* molecular O2 at an interstitial site in a-InGaZnO4 with a reduced density of 4.75 g/cm³, next to a void, where at charge 0 it settles as molecular O2 in the triplet state, both O atoms lacking bonds to metal cations: DFT-r2SCAN (remark: a learned potential made the glass; not checked against measurements, and a related check on crystals missed; one site in one model) U_eff 0.55 eV
* nitrogen substituting for oxygen in amorphous indium gallium zinc oxide (In:Ga:Zn = 3:2:1), in place of an O atom that had three In nearest neighbors at 2.08, 2.13 and 2.27 Å: DD-PBE0 (remark: a learned potential made the glass; not checked against measurements, and a related check on crystals missed; a single hole may be bound too weakly; one site in one model) U_eff -0.45 eV
* interstitial oxygen in amorphous indium gallium zinc oxide (In:Ga:Zn = 2:1:1), O_a–O_b peroxo species when q = 0, r(O_a–In) = 2.25, 2.34 Å, r(O_b–In) = 2.23, 2.29, 2.30 Å: DFT-HSE06 (remark: a learned potential made the glass; not checked against measurements, and a related check on crystals missed; a single hole may be bound too weakly; one site in one model; a lower form of another sort isn't counted) U_eff -0.81 eV
* amorphous indium zinc oxide (In:Zn = 1:1 in atomic ratio) with interstitial oxygen, at a site where it rests at charge 0 as a peroxide ion, with O bonded to Zn at 2.16 Å, In at 2.18 Å, In at 2.30 Å, and O bonded to Zn at 2.16 Å, In at 2.16 Å, In at 2.39 Å: DFT-HSE06 (remark: a learned potential made the glass; not checked against measurements, and a related check on crystals missed; a single hole may be bound too weakly; one site in one model; a lower form of another sort isn't counted) U_eff -1.18 eV
* interstitial hydrogen near the interface between Si3N4 and Si(001), on the a-Si3N4 side, 4.3 Å from interface 2, bonds: 1 N at charge +1, 1 Si at charge -1: TASK (remark: one site in one model; the same calculation in HSE06 missed its lab check) defect effective U parameter centered on charge state 0 -3.69 eV
* oxygen vacancy near the SiO2/Si(110) interface, a-SiO2 side, 4.7 Å from interface 2, site with 2 Si nearest neighbors: HISS (remark: one site in one model; the same calculation in HSE06 missed its lab check) defect effective U parameter centered on charge state +1 -3.09 eV
* interstitial H near the interface of amorphous Al2O3 on amorphous InGa3Zn2O8, 1.4 Å into the amorphous InGa3Zn2O8 from interface 2, bonded to 1 O at charge +1, bonded to 2 Ga at charge -1: TASK (remark: one site in one model; the same calculation in HSE06 missed its lab check) defect effective U parameter centered on charge state 0 -3.77 eV
* Si vacancy near the SiO2-covered polar faces of 4H-SiC, SiO2 on carbon-face (000-1) 4H-SiC, site in the SiC 3.8 Å away from interface 2, with 4 nearest-neighbour C: DFT-HSE06 (remark: one site in one model; this method missed its lab check) defect effective U parameter centered on charge state -2 0.49 eV, defect effective U parameter centered on charge state -3 0.52 eV
* N on O's site in amorphous In-Ga-Zn oxide (In:Ga:Zn = 2:3:1), at an O site originally bonded to Ga at 1.86 Å, Ga at 2.06 Å, In at 2.20 Å, In at 2.23 Å: DD-PBE0 (remark: a learned potential made the glass; not checked against measurements, and a related check on crystals missed; a single hole may be bound too weakly; one site in one model) U_eff -0.53 eV
* N on O's site in amorphous In-Ga-Zn oxide (In:Ga:Zn = 2:1:3), at an O site originally bonded to Zn at 1.94 Å, Zn at 1.97 Å, In at 2.12 Å, In at 2.27 Å: DD-PBE0 (remark: a learned potential made the glass; not checked against measurements, and a related check on crystals missed; a single hole may be bound too weakly; one site in one model) U_eff -0.03 eV
* interstitial oxygen in amorphous indium gallium zinc oxide (In:Ga:Zn = 5:1:6), site forming a peroxide in charge state 0, one O bonded to Ga (1.88 Å) and Zn (1.98 Å), the other to two Zn (1.98 and 2.01 Å): HISS (remark: a learned potential made the glass; not checked against measurements, and a related check on crystals missed; a single hole may be bound too weakly; one site in one model; includes a lasting rearrangement of the glass) U_eff -1.20 eV
* nitrogen substituting for oxygen in amorphous indium gallium zinc oxide (In:Ga:Zn = 3:1:1), in place of an O atom that had three In nearest neighbors at 2.06, 2.06 and 2.17 Å: DFT-HSE06 (remark: a learned potential made the glass; not checked against measurements, and a related check on crystals missed; a single hole may be bound too weakly; one site in one model) U_eff 0.10 eV
* interstitial hydrogen near the interface between Si2N2O and Si(001), on the a-Si2N2O side, 4.5 Å from interface 2, bonds: 1 N at charge +1, 2 Si at charge -1: TASK (remark: one site in one model; its depth differs with its charge; the same calculation in HSE06 missed its lab check) defect effective U parameter centered on charge state 0 -4.57 eV
* interstitial H near the interface of SiO2 on Si0.75Ge0.25(110) strained to Si, 0.6-Å depth in Si0.75Ge0.25 relative to interface 2, 2 Si first neighbours at q = +1 versus 1 at q = -1: TASK (remark: one site in one model; the same calculation in HSE06 missed its lab check) defect effective U parameter centered on charge state 0 -0.31 eV
* interstitial O2 in amorphous InGaZnO_x (In:Ga:Zn = 1:3:2), next to a void, where at charge 0 it settles as molecular O2 in the triplet state, both O atoms lacking bonds to metal cations: HISS (remark: a learned potential made the glass; not checked against measurements, and a related check on crystals missed; one site in one model) U_eff -0.68 eV
* nitrogen substituting for oxygen in amorphous indium gallium oxide with In:Ga = 1:5, O site, originally CN = 3 with r(O–Ga) = 1.82, 1.85 Å and r(O–In) = 2.13 Å: DFT-HSE06 (remark: a learned potential made the glass; not checked against measurements, and a related check on crystals missed; a single hole may be bound too weakly; one site in one model) U_eff 0.48 eV